Computed values

Within rev-vdW-DF2, the decomposition of surface-bound C2H2 to 2 surface-bound CH fragments on the W(110) facet (remark: not checked against measurements) is found to have a ΔEr (each adsorbed species calculated separately) of -0.20 eV.
Within RPBE//rev-vdW-DF2, the reaction CCO* → CO* + C* on Ru(0001) (remark: not checked against measurements) is found to have a ΔEr (each adsorbed species calculated separately) of -0.59 eV.
The reaction [C4H10O3Si]H* + HfCp(NMe2)3 → [C4H10O3Si]Hf(C5H5)(NMe2)2* + HNMe2 (HfCp(NMe2)3 = (cyclopentadienyl)tris(dimethylamido)hafnium) at a full inhibitor layer of butyltrihydroxysilane (bound by Si(nBu)(OH)3 + NH2* → SiC4H11O3* + NH3; 3.4 per nm²) on a-Si3N4 with an areal density of 4.3 per nm² for NH2 and 4.3 per nm² for NH (1.16 nm² cell) was studied in HSE06-D3(BJ)//r2SCAN+rVV10 (remark: not checked against measurements; its edge-sharing tetrahedra may be unusually reactive; one patch of a glass that a learned potential made; the slab has a lower form), where its ΔE_rxn (separated reactants → adsorbed products) equals -0.21 eV.
AlH(N(CH3)3)* → AlH* + N(CH3)3* on Al/Rh-terminated RhAl(110) was studied in r2SCAN+rVV10//rev-vdW-DF2 (remark: this method puts whole depositions too far uphill), where its ΔEr (each adsorbed species calculated separately) equals 0.45 eV.
Ta(NH)Cl2* → Ta(NH)Cl* + Cl* on the N-terminated ε-TaN(10-11) surface was studied in RPBE//rev-vdW-DF2 (remark: this method puts whole depositions too far uphill), where its ΔEr (each adsorbed species calculated separately) equals -0.25 eV.
The ligand transfer F* + AlCl(CH3)2 → Cl* + AlF(CH3)2, which hands Cl to a top Zr atom (originally bonded to 5 F and 3 O) on fluorine-terminated m-ZrO2(-111) with a F surface density of 18.0 nm⁻² (1.33 nm² cell) was studied in ωB97M-V//r2SCAN+rVV10 (remark: not checked against measurements; other bonds change too; the product has a lower form; the starting site has a lower form; the surface is metastable, as it has a lower form), where its overall reaction energy, separated reactants to separated products equals 0.96 eV and its reaction energy of the product desorption step equals 2.42 eV.
The reaction O-H* + Hf(MeCp)2Me2 → O-Hf(MeCp)Me2* + MeCpH (Hf(MeCp)2Me2 = dimethylbis(methylcyclopentadienyl)hafnium) at a full inhibitor layer of bis(dimethylamino)dimethylsilane (bound by SiMe2(NMe2)2 + H* → SiC4H12N* + C2H7N; 1.7 per nm²), less one molecule per cell, on a-HfO2 slab with 6.7 surface OH per nm² (1.19 nm² cell) was studied in rev-vdW-DF2//r2SCAN+rVV10 (remark: not checked against measurements; a surface atom is drawn up, over an unknown barrier; one patch of a glass that a learned potential made), where its ΔE_rxn (separated reactants → adsorbed products) equals -0.14 eV and its overall reaction energy, separated reactants to separated products equals 0.61 eV.
Within r2SCAN+rVV10//rev-vdW-DF2, CCN* → C2* + N* on Ni/Si-terminated NiSi(111) (remark: not checked against measurements) is found to have a ΔEr (each adsorbed species calculated separately) of 0.32 eV.
Within r2SCAN+rVV10//rev-vdW-DF2, the dissociation of adsorbed MoO2(NH3) into adsorbed MoO(NH3) and O on Mo/N-terminated β-Mo2N(001) (remark: this method puts whole depositions too far uphill) is found to have a ΔEr (each adsorbed species calculated separately) of 1.35 eV.
Within optB88-vdW//rev-vdW-DF2, the reaction ZrI4* + H* → ZrI3* + HI* on Si-terminated ZrSi2(021) (axes c < a < b) (remark: this method puts whole depositions too far uphill) is found to have a ΔEr (each adsorbed species calculated separately) of 1.13 eV.
transfer of one H atom from adsorbed cyclo[CCHCHCHCH] to the surface, giving cyclo[CCCHCHCH]*, on the silicon-terminated (10-12) facet of NbSi2 was studied in rev-vdW-DF2 (remark: not checked against measurements; the surface itself rearranges), where its ΔEr (each adsorbed species calculated separately) equals -0.41 eV.
Within rev-vdW-DF2//r2SCAN+rVV10, the reaction Ti(NMe2)3* → Ti(NMe2)2* + NMe2* (further dissociation; following Ti(NMe2)4 → Ti(NMe2)3* + NMe2*; the grafted Ti is bonded to three Ir of the surface) on bare Ir(111) (1.02 nm² cell) (remark: not checked against measurements) is found to have a reaction energy (ΔE_rxn) of 0.75 eV.
Within optB88-vdW//rev-vdW-DF2, the bond scission of adsorbed SiH3CH3 that gives CH3* and SiH3* on Si-terminated C54-type TiSi2(111) (remark: not checked against measurements) is found to have a ΔEr (each adsorbed species calculated separately) of 0.14 eV.
Within RPBE//rev-vdW-DF2, the reaction Al(CH3)Cl* → AlCl* + CH3* on Mo(111) (remark: this method puts whole depositions too far uphill) is found to have a ΔEr (each adsorbed species calculated separately) of 0.03 eV.
Within RPBE//r2SCAN+rVV10, the reaction SiHCl2* → SiHCl* + Cl* (decomposition of an adsorbed fragment; the group's Cl moves to a surface Ge atom that is three or more bonds from its site, and its Si atom bonds to a surface Ge atom that is two bonds from its site) at the two atoms of one dimer (Ge-SiHCl2 and Ge-H) on otherwise clean Si(001)-2×1, with its top layer of Ge (2.36 nm² cell) (remark: not checked against measurements; a state with two lone dangling bonds may have a lower, spin-polarized form) is found to have a reaction energy (ΔE_rxn) of 0.68 eV.
the reaction NH* + O* → OH* + N* on Al-terminated γ-TiAl(110) was studied in rev-vdW-DF2 (remark: not checked against measurements), where its ΔEr (each adsorbed species calculated separately) equals 0.62 eV.
Within rev-vdW-DF2 on r2SCAN+rVV10 geometries, the reaction P-O + H2 → P-H + H-O of one molecule with one P-O bond in P2O5-SiO2 glass with an atomic ratio Si:P of 8:1 (model composition Si32P4O74) (at one 1.55 Å bond picked for a low transition state, with the attacked P bonded to 4 O, and the leaving O to 1 P and 1 Si at an angle of 147° to the bond) (remark: the same calculation in r2SCAN+rVV10 missed its lab check on reaction energies; the glass is a bond-switching model) is found to have a ΔrE relative to the infinitely separated molecule and glass, negative if exoergic of 0.64 eV.
Within r2SCAN+rVV10//rev-vdW-DF2, the reaction Al(N(CH3)2)2(iPr-amd)* → Al(N(CH3)2)(iPr-amd)* + N(CH3)2* on Al/Ni-terminated NiAl(110) (iPr-amd: N,N'-diisopropylacetamidinate) (remark: this method puts whole depositions too far uphill) is found to have a ΔEr (each adsorbed species calculated separately) of -0.29 eV.
Within rev-vdW-DF2, the elementary step OSiO* + * → SiO* + O* on Mo3Si(110) with Si termination (remark: not checked against measurements) is found to have a ΔEr (each adsorbed species calculated separately) of 0.51 eV.
The reaction Al-O + NH3 → Al-NH2 + H-O of one molecule with one Al-O bond in amorphous phase of Al2O3 (at one 1.77 Å bond picked as typical, with the attacked Al bonded to 4 O, and the leaving O to 3 Al at angles of 115° and 118° to the bond) was studied in r2SCAN+rVV10 (remark: this method missed its lab check on reaction energies; a learned potential made the glass; other bonds change too; the search is unsure in glasses with a metal; the attacked bond doesn't fully break), where its ΔrE relative to the infinitely separated molecule and glass, negative if exoergic equals 2.01 eV.
the decomposition of surface-bound C2H4 to 2 surface-bound CH2 fragments on the Co(0001) facet was studied in RPBE//rev-vdW-DF2 (remark: not checked against measurements), where its ΔEr (each adsorbed species calculated separately) equals 0.69 eV.
CH2C(CH)O* + O* → CH2C(C)O* + OH* on Rh(111) was studied in RPBE//rev-vdW-DF2 (remark: not checked against measurements), where its ΔEr (each adsorbed species calculated separately) equals 0.26 eV.
the reaction SiFN(CH3)2* → SiN(CH3)2* + F* on Si-terminated NiSi2(111) was studied in optB88-vdW//rev-vdW-DF2 (remark: not checked against measurements), where its ΔEr (each adsorbed species calculated separately) equals -0.16 eV.
The reaction O-H* + HfCp2Me2 → O-Hf(C5H5)2Me* + CH4 (HfCp2Me2 = bis(cyclopentadienyl)dimethylhafnium) on methylated amorphous SiO2 with 2.8 Si-CH3/nm² and 1.4 OH/nm² (model of SiOCH) (1.45 nm² cell) was studied in HSE06-D3(BJ)//r2SCAN+rVV10 (remark: not checked against measurements; one patch of a glass that a learned potential made; the slab may have a lower form), where its ΔE_rxn (separated reactants → adsorbed products) equals -2.89 eV, its overall reaction energy, separated reactants to separated products equals -2.71 eV and its byproduct desorption energy, E_des equals 0.18 eV.
The reaction Si-OH + NH3 → Si-NH2 + H2O of one molecule with one Si-OH bond in amorphous SiO2 (OH/Si = 1/6, modeled as Si36O75H6) (at one 1.61 Å bond picked as typical, with the attacked Si bonded to 4 O, and the leaving O to 1 H and 1 Si at an angle of 125° to the bond) was studied in r2SCAN on r2SCAN+rVV10 geometries (remark: the same calculation in r2SCAN+rVV10 missed its lab check on reaction energies; the glass is a bond-switching model), where its energy change on reaction (starting from the free gas and the empty glass, by-product lost to the gas phase, negative if energetically favoured) equals 0.56 eV.
cleavage of iodine from surface-bound SiIOH, with SiOH and I both staying adsorbed, on tetragonal WSi2(112) terminated by silicon was studied in rev-vdW-DF2 (remark: not checked against measurements), where its ΔEr (each adsorbed species calculated separately) equals -0.20 eV.
Within rev-vdW-DF2, Al(CH3)F* → Al(CH3)* + F* on Al/Co-terminated CoAl(110) (remark: this method puts whole depositions too far uphill) is found to have a ΔEr (each adsorbed species calculated separately) of 0.53 eV.
the reaction Ti(CH3CH(CH3)O)3(NH2)* + H* → Ti(CH3CH(CH3)O)2(NH2)* + CH3CH(CH3)OH* on N/Ti-terminated TiN(100) was studied in r2SCAN+rVV10//rev-vdW-DF2 (remark: this method puts whole depositions too far uphill), where its ΔEr (each adsorbed species calculated separately) equals 1.89 eV.
dissociation of cyclo[C(CCH2)CHCHCHCH]* into cyclo[C(CCH2)CCHCHCH]* and H* on the Ru/Si-terminated (110) slab of CsCl-type RuSi was studied in r2SCAN+rVV10//rev-vdW-DF2 (remark: not checked against measurements), where its ΔEr (each adsorbed species calculated separately) equals -0.10 eV.
the reaction Si(CH3)2* → SiCH3* + CH3* on Ni(111) was studied in rev-vdW-DF2 (remark: not checked against measurements), where its ΔEr (each adsorbed species calculated separately) equals -0.15 eV.
the reaction Mo(Cp)* → Mo(cyclo[CCHCHCHCH])* + H* on Si-terminated tetragonal MoSi2(112) was studied in r2SCAN+rVV10//rev-vdW-DF2 (remark: this method puts whole depositions too far uphill), where its ΔEr (each adsorbed species calculated separately) equals 0.09 eV.
The reaction Ti-O + HF → Ti-F + H-O of one molecule with one Ti-O bond in amorphous phase of TiO2 (at one 1.92 Å bond picked as typical, with the attacked Ti bonded to 6 O, and the leaving O to 3 Ti at angles of 97° and 155° to the bond) was studied in r2SCAN+rVV10 (remark: this method missed its lab check on reaction energies; a learned potential made the glass; the search is unsure in glasses with a metal; the molecule splits at another bond first; the attacked bond doesn't fully break), where its ΔrE relative to the infinitely separated molecule and glass, negative if exoergic equals -0.26 eV.